First-principles data

## W2Te3S in Cm
HSE06@PBE results
calculated lowest direct bandgap: 1.367 eV

## CsRbLiInCl6 in F-43m, Ge substituting for In, 1 in 4
HSE06@PBE results
remark: doubtful
calculated largest energy gap near the Fermi level: 1.914 eV
total magnetization of the cell: 1 Bohr magnetons

## TaNbC2 (110) in P4/mmm, 4.4 Å film
MACE-MPA-0 (machine-learned potential) results
E_surf: 1.9 J/m2

## BaPbHfZrO6 in Pmmm
MACE-MPA-0+D3(BJ) (machine-learned potential) results
highest phonon frequency at q = 0 for the cell used in the calculation: 767.1 cm⁻¹